formula; space group; case; method; remark; result
FeCoPtRh; Pmmm, #47; -; PBEsol; -; magnetic moment 1.31 μB per atom
TaNb3P4; Pmm2, #25; ε_biax = +1.2% in the (010) plane; SCAN; doubtful: the k-mesh, or the interpolation on it, may be too coarse; density of states within about 0.2 eV of the Fermi level 0.118 states/eV per atom